| crystal | system | method | remark | result |
|---|---|---|---|---|
| amorphous HfO2 surface with an OH density of 6.7 nm⁻² | reaction Si3H8 → SiH(SiH3)2* + H*, A = 1.19 nm², P = 10 Pa | transition-state theory on rev-vdW-DF2//r2SCAN+rVV10 | this method missed its lab check on sticking probabilities; one patch of a glass that a learned potential made; with estimated vibrations | log10 of the rate constant of the reaction from the adsorbed state in s⁻¹ (250 °C) 1.4 |
| bare W(110) | reaction [C4H9S]* + AlMe2(OiPr) → Me* + [C4H9S]AlMe(OiPr) (AlMe2(OiPr) = isopropoxodimethylaluminium) at a full inhibitor layer of butanethiol (bound by BuSH → C4H9S* + ½ H2; 6.1 per nm²), less one molecule per cell,, 1.48 nm² cell, gas at 10 Pa | transition-state theory on optB88-vdW//r2SCAN+rVV10 | not checked against measurements; from a constrained structure, not a true saddle; the reference layer relaxed to a lower form; with estimated vibrations | log10 of the rate constant of the reaction from the adsorbed state in s⁻¹ (250 °C) 1.2 |
| amorphous SiO2 surface with an OH density of 4.1 nm⁻² | reaction [C2H3O2]* + Ru(acac)3 → acac* + [C2H3O2]Ru(acac)2 (Ru(acac)3 = tris(acetylacetonato)ruthenium) at a full inhibitor layer of acetic acid (bound by AcOH + OH* → C2H3O2* + H2O; 3.4 per nm²), less one molecule per cell,, A = 1.45 nm², P = 10 Pa | transition-state theory on HSE06-D3(BJ)//r2SCAN+rVV10 | not checked against measurements; crowded by its periodic images; one patch of a glass that a learned potential made; the slab has a lower form; with estimated vibrations | log10 of the rate constant of the reaction from the adsorbed state in s⁻¹ (250 °C) -11.9 |
| clean (0001) surface of ruthenium | reaction Ru(acac)2(CO)2 → Ru(acac)2(CO)* + CO* (Ru(acac)2(CO)2 = bis(acetylacetonato)dicarbonylruthenium) at a full inhibitor layer of acetic acid (bound by AcOH → C2H3O2* + ½ H2; 7.6 per nm²), A = 1.57 nm², P = 10 Pa | transition-state theory on optB88-vdW//r2SCAN+rVV10 | not checked against measurements; from a constrained structure, not a true saddle; its electronic state is in doubt; the inhibitors move aside, over an unknown barrier; with estimated vibrations | log10 of the rate constant of the reaction from the adsorbed state in s⁻¹ (250 °C) -43.8 |
| bare TiN(100) surface | reaction LaCp3 → C15H14La* + H* (by C-H scission, with the H going to the surface's N; LaCp3 = tris(cyclopentadienyl)lanthanum), A = 1.16 nm², P = 10 Pa | transition-state theory on optB88-vdW//r2SCAN+rVV10 | r2SCAN+rVV10 missed its lab check on sticking probabilities; with estimated vibrations | log10 of the rate constant of the reaction from the adsorbed state in s⁻¹ (250 °C) 6.9 |
| clean (111) surface of copper | reaction HfCp(NMe2)3 → Hf(C5H5)(NMe2)2* + NMe2* (HfCp(NMe2)3 = (cyclopentadienyl)tris(dimethylamido)hafnium) at a full inhibitor layer of isopropanol (bound by iPrOH → C3H7O* + ½ H2; 3.4 per nm²), A = 1.48 nm², P = 10 Pa | transition-state theory on optB88-vdW//r2SCAN+rVV10 | not checked against measurements; the inhibitors move aside, over an unknown barrier; with estimated vibrations | log10 of the rate constant of the reaction from the adsorbed state in s⁻¹ (250 °C) -13.2 |
| amorphous Al2O3 with 7.2 OH per nm² | reaction MoCl5 → MoCl4* + Cl* at a full inhibitor layer of FC6H4NH2 (bound by FC6H4NH2 + OH* → C6H5NF* + H2O; 3.6 per nm²), 1.11 nm² cell, gas at 10 Pa | transition-state theory on HSE06-D3(BJ)//r2SCAN+rVV10 | not checked against measurements; an unconfirmed saddle; one patch of a glass that a learned potential made; the adsorbed precursor is ionized, so this holds only at about one per cell; the slab has a lower form; with estimated vibrations | log10 of the rate constant of the reaction from the adsorbed state in s⁻¹ (400 °C) 0.8 |
| β-Si3N4(0001) with 6.0 OH and 6.0 NH per nm² | reaction O-H* + Ru(EtCp)(dmpd) → O-Ru(dmpd)* + EtCpH (Ru(EtCp)(dmpd) = (2,4-dimethylpentadienyl)(ethylcyclopentadienyl)ruthenium), 1.50 nm² cell, gas at 10 Pa | transition-state theory on ωB97M-V//r2SCAN+rVV10 | r2SCAN+rVV10 missed its lab check on sticking probabilities; the slab has a lower form | log10 of the rate constant of the reaction from the adsorbed state in s⁻¹ (250 °C) -6.3 |